- Sr3Sm2PuN6 (C2/m, #12): r2SCAN electron density-of-states effective mass 4.2 m₀, conduction-band effective DOS at 300 K 2.1e+20 per cm³, energy distance to the next-lowest conduction band with the same spin orientation 0.01 eV, absolute energy difference between the majority- and minority-spin conduction band edges 0.39 eV, hole effective mass m_p* 1.4 m₀, hole density-of-states effective mass 1.3 m₀
- SrAmTiO4 (I4mm, #107): r2SCAN+U electron density-of-states effective mass 3.4 m₀, conduction-band effective DOS at 300 K 1.6e+20 per cm³, energy distance to the next-lowest conduction band with the same spin orientation 0.25 eV, hole effective mass m_p* 30 m₀, hole density-of-states effective mass 15 m₀, hole effective density of states (Nv) at 300 K 1.4e+21 per cm³
- TlEu(CO3)2 (C2/c): r2SCAN electron density-of-states effective mass 7.5 m₀, conduction-band effective DOS at 300 K 5.1e+20 per cm³, energy distance to the next-lowest conduction band with the same spin orientation 0.00 eV, absolute energy difference between the majority- and minority-spin conduction band edges 4.06 eV, hole effective mass m_p* 2.4 m₀, hole density-of-states effective mass 2.3 m₀
- TbOCl (P4/nmm, #129): r2SCAN electron density-of-states effective mass 0.52 m₀, conduction-band effective DOS at 300 K 9.4e+18 per cm³, energy separation to the next conduction band 0.23 eV, hole effective mass m_p* 1.7 m₀, hole density-of-states effective mass 5.0 m₀, hole effective density of states (Nv) at 300 K 2.8e+20 per cm³
- RbAcMo2O7 (P4/mmm, #123): r2SCAN+U electron density-of-states effective mass 8.5 m₀, conduction-band effective DOS at 300 K 6.3e+20 per cm³, energy distance to the next-lowest conduction band with the same spin orientation 0.00 eV, hole effective mass m_p* 2.2 m₀, hole density-of-states effective mass 5.7 m₀, hole effective density of states (Nv) at 300 K 3.4e+20 per cm³
- K2B2S7 (C2/c, #15): r2SCAN electron density-of-states effective mass 3.2 m₀, conduction-band effective DOS at 300 K 1.4e+20 per cm³, energy separation to the next conduction band 0.10 eV, hole effective mass m_p* 2.9 m₀, hole density-of-states effective mass 2.9 m₀, hole effective density of states (Nv) at 300 K 1.2e+20 per cm³
- C13H21NO2 (P-1, #2): r2SCAN+rVV10 electron density-of-states effective mass 5.2 m₀, conduction-band effective DOS at 300 K 3e+20 per cm³, energy separation to the next conduction band 0.01 eV, hole effective mass m_p* 9.9 m₀, hole density-of-states effective mass 7.7 m₀, hole effective density of states (Nv) at 300 K 5.4e+20 per cm³
- TlBi2O4Br (P4/mmm, #123): r2SCAN electron density-of-states effective mass 0.32 m₀, conduction-band effective DOS at 300 K 4.5e+18 per cm³, energy separation to the next conduction band 0.53 eV, hole effective mass m_p* 1.1 m₀, hole density-of-states effective mass 1.9 m₀, hole effective density of states (Nv) at 300 K 6.6e+19 per cm³
- Cs2NpBr2Cl4 (I4/mmm, #139): r2SCAN+rVV10 electron density-of-states effective mass 7.4 m₀, conduction-band effective DOS at 300 K 5.1e+20 per cm³, energy distance to the next-lowest conduction band with the same spin orientation 0.00 eV, absolute energy difference between the majority- and minority-spin conduction band edges 0.54 eV, hole effective mass m_p* 9.0 m₀, hole density-of-states effective mass 8.1 m₀
- K3BeH5 (I4/mcm, #140): r2SCAN electron density-of-states effective mass 2.3 m₀, conduction-band effective DOS at 300 K 8.7e+19 per cm³, energy separation to the next conduction band 0.00 eV, hole effective mass m_p* 1.7 m₀, hole density-of-states effective mass 1.6 m₀, hole effective density of states (Nv) at 300 K 5.3e+19 per cm³
- Mg2ZnWN4 (I-42m, #121): r2SCAN electron density-of-states effective mass 0.82 m₀, conduction-band effective DOS at 300 K 1.9e+19 per cm³, energy separation to the next conduction band 1.43 eV, hole effective mass m_p* 1.4 m₀, hole density-of-states effective mass 3.9 m₀, hole effective density of states (Nv) at 300 K 1.9e+20 per cm³
- ammonium pentaborate tetrahydrate (NH4B5O6(OH)4·2H2O) (Aea2, #41): r2SCAN+rVV10 electron density-of-states effective mass 0.59 m₀, conduction-band effective DOS at 300 K 1.1e+19 per cm³, energy separation to the next conduction band 0.85 eV, hole effective mass m_p* 19 m₀, hole density-of-states effective mass 12 m₀, hole effective density of states (Nv) at 300 K 1e+21 per cm³
- Na3Pb2PaTe6 (C2/m): r2SCAN+rVV10 electron density-of-states effective mass 25 m₀, conduction-band effective DOS at 300 K 3.2e+21 per cm³, energy separation to the next conduction band 0.09 eV, hole effective mass m_p* 0.60 m₀, hole density-of-states effective mass 1.4 m₀, hole effective density of states (Nv) at 300 K 4.1e+19 per cm³
- ErPuI6 (R-3, #148): r2SCAN+rVV10 electron density-of-states effective mass 14 m₀, conduction-band effective DOS at 300 K 1.4e+21 per cm³, energy distance to the next-lowest conduction band with the same spin orientation 0.01 eV, hole density-of-states effective mass 17 m₀, hole effective density of states (Nv) at 300 K 1.7e+21 per cm³, VB1–VB2 splitting in the spin channel of the VBM 0.12 eV
- C10H15AuClOP (P-1, #2): r2SCAN+rVV10 electron density-of-states effective mass 9.5 m₀, conduction-band effective DOS at 300 K 7.4e+20 per cm³, energy separation to the next conduction band 0.00 eV, hole effective mass m_p* 3.5 m₀, hole density-of-states effective mass 7.1 m₀, hole effective density of states (Nv) at 300 K 4.8e+20 per cm³
- C12H15ClN4O3 (P-1, #2): r2SCAN+rVV10 electron density-of-states effective mass 8.7 m₀, conduction-band effective DOS at 300 K 6.5e+20 per cm³, energy separation to the next conduction band 0.26 eV, hole effective mass m_p* 26 m₀, hole density-of-states effective mass 18 m₀, hole effective density of states (Nv) at 300 K 2e+21 per cm³